- BaRhSi (P4/nmm): r2SCAN+rVV10 exfoliation energy 40.5 meV/Å², exfoliation energy 113 meV/atom, layer states at Fermi level 0.66 per eV per atom, layer work function 2.70 eV, layer net moment 0.49 μB per formula unit
- orthorhombic Bi2Se3 (Pnma), (201) surface, ending in Se over Bi, from the bulk band edges: HSE06 electron affinity 4.09 eV
- lithium borohydride monoammoniate (Li(NH3)BH4) (Pnma), Vac_N center, atomic chemical potentials pinned by the products of host decomposition: r2SCAN+rVV10 with HSE06 band edges formation energy with Fermi level in mid gap 1.60 eV
- CeP2O6F2 (P-3m1): r2SCAN+rVV10 energy above hull 0.0 meV/atom, cohesive energy 5.68 eV/atom, density 3.69 g/cm³
- Fe3GaGe2 (P6/mmm), (10-10) surface, ending in half a plane of FeGa over Ge: r2SCAN moment within spheres of topmost atoms (Fe) 2.62 μB
- TmNi2Al3 (11-20) (P6/mmm), a half-occupied layer of Al termination above Al: r2SCAN work function 4.47 eV
- Ca2RuIrO6 (C2/m), neutral O vacancy, site 4i at 0.37 0 0.45, O-rich: r2SCAN formation energy 3.42 eV
- Sr5InGe2 (112) (I4/mcm), Sr termination above 2 Sr: r2SCAN work function 2.49 eV
- C-type yttrium oxide, Vac_O center: HSE06 transition level above valence band (+2/+1) 3.05 eV, transition level below conduction band (+2/+1) 2.61 eV, transition level above valence band (+1/0) 4.18 eV, transition level below conduction band (+1/0) 1.47 eV, transition level above valence band (0/-1) 5.39 eV, transition level below conduction band (0/-1) 0.27 eV
- double perovskite Ca2InOsO6 (010), O termination above O: r2SCAN filled surface states above valence top 0.17 eV, empty surface states below conduction bottom 0.30 eV, tensile surface stress averaged over directions -0.1 N/m
- VO2 (Pbca), (010) surface, ending in O over V: r2SCAN moment within spheres of topmost atoms (V) 0.46 μB
- Ta2Pd3Se8 (Pbam), N_Se center, 4g (0.03, 0.84, 0), in the defect's most favourable growth limit: r2SCAN with HSE06 band edges formation energy with Fermi level at valence band top (charge +1) 2.15 eV, formation energy with Fermi level at valence band top (charge -1) 2.97 eV
- AgInSeS (I212121), (011) surface, ending in Ag over Se, from the bulk band edges: r2SCAN+rVV10 electron affinity 5.03 eV
- silicon (Si), nearest-neighbor Sn_Si–Al_Si pair: HSE06 (remark: Al_Si–Sn_Si(0) may not be converged; shallow levels aren't counted) highest stable charge 0 e
- wurtzite-stannite Cu2CdGeS4 (Pmn21), Sb on Ge's site: HSE06 transition level above valence band (+1/0) 0.96 eV, transition level below conduction band (+1/0) 0.72 eV, transition level above valence band (0/-1) 1.38 eV, transition level below conduction band (0/-1) 0.30 eV
- alpha-germanium telluride (R3m), Ge_Te center, in the growth limit that most favours this defect: r2SCAN+rVV10 with HSE06 band edges (remark: further charges may be stable) formation energy with Fermi level in mid gap 0.66 eV
- SnVO(PO4) (P-1), (010) surface, ending in half a plane of O over V, from the bulk band edges: r2SCAN+U ionization energy 5.45 eV
- SrV6O11 (10-11) (P63/mmc), O (out of 4 O) termination above V: r2SCAN work function 3.39 eV
- Ca2ZnO3 (Cmc21), O_i center: r2SCAN with HSE06 band edges zero phonon line (hole capture at charge -2) 2.37 eV, relaxation energy (hole capture at charge -2) 0.85 eV, mean phonon energy (hole capture at charge -2) 44 meV, lower bound on the Huang Rhys factor (hole capture at charge -2) 19.5, classical barrier to nonradiative capture (hole capture at charge -2) 0.67 eV, emission peak if radiative (hole capture at charge -2) 1.51 eV
- Ca2Bi2O5 (P21/c), Bi vacancy: r2SCAN with HSE06 band edges (remark: By its imaginary polar vibration the perfect crystal would distort at 0 K, and these numbers are for the undistorted form) transition level above valence band (-2/-3) 1.06 eV, transition level below conduction band (-2/-3) 1.83 eV
- Ba2SnF8 (20-1) (C2/m), F termination above F and Ba, from the bulk band edges: r2SCAN ionization energy 9.18 eV
- RbCu2VS4 (Ama2), S_i center: r2SCAN with HSE06 band edges transition level above valence band (+1/0) 0.04 eV, transition level below conduction band (+1/0) 2.10 eV, transition level above valence band (0/-1) 2.11 eV, transition level below conduction band (0/-1) 0.04 eV
- Mg2Pd3Sn (P-3m1), (10-10) surface, ending in MgPd over PdSn: r2SCAN work function 3.78 eV
- wittichenite BiCu3S3, Vac_Cu center, Wyck. 4a, frac. coords. 0.13 0.36 0.91, most defect-favoring growth limit: r2SCAN with HSE06 band edges formation energy with Fermi level at valence band top (charge 0) 0.85 eV, formation energy with Fermi level at valence band top (charge -1) 0.92 eV